{"formula": "O vacancy close to the interface of polar 4H-SiC surfaces with nitrided SiO₂", "case": "0.6 Å into the amorphous SiO2 from interface 2, the C face, (000-1), of 4H-SiC against nitrided SiO2, total charge 0, reaction: Si-C + H2 → Si-H + H-C", "xc": "HSE06 + transition-state theory with a kT/h prefactor", "remark": "one path at one site in one model; not checked against measurements", "log10 k_r (s⁻¹, ZPE-corrected, T = 125 °C)": -17.5, "log10 k_r (s⁻¹, ZPE-corrected, T = 400 °C)": -4.9}
{"formula": "Ge_2Si≡Ge• defect near the interface of SiO₂ on unstrained Si₀.₂₅Ge₀.₇₅(001)", "case": "0.5 Å into the Si0.25Ge0.75 from interface 2, total charge +1, reaction: Ge-H → bare Ge + H in a nearby bond", "xc": "r2SCAN + transition-state theory with a kT/h prefactor", "remark": "one path at one site in one model; the products have a lower arrangement; the same calculation in HSE06 missed its lab check", "log10 k_r (s⁻¹, ZPE-corrected, T = 125 °C)": 5.4, "log10 k_r (s⁻¹, ZPE-corrected, T = 400 °C)": 8.7}
{"formula": "O vacancy adjacent to the Si(001)/SiO₂ interface in model 3", "case": "5.7 Å into the amorphous SiO2 from interface 1, total charge 0, reaction: Si-Si + a free H atom → Si• + H-Si, or a bridge of H", "xc": "RPBE + transition-state theory with a kT/h prefactor", "remark": "one path at one site in one model; not checked against measurements", "log10 k_r (s⁻¹, ZPE-corrected, T = 125 °C)": -0.5, "log10 k_r (s⁻¹, ZPE-corrected, T = 400 °C)": 5.2}
{"formula": "near-interface Ga-O bond (regular, non-defective) in SiO₂ on polar-face GaN", "case": "0.0 Å into the GaN from interface 1, the Ga face, (0001), of GaN against SiO2, total charge 0, reaction: Ga-O + H2 → Ga-H + H-O", "xc": "r2SCAN + transition-state theory with a kT/h prefactor", "remark": "one path at one site in one model; an end point may not be fully relaxed; not checked against measurements", "log10 k_r (s⁻¹, ZPE-corrected, T = 125 °C)": 2.2, "log10 k_r (s⁻¹, ZPE-corrected, T = 400 °C)": 6.8}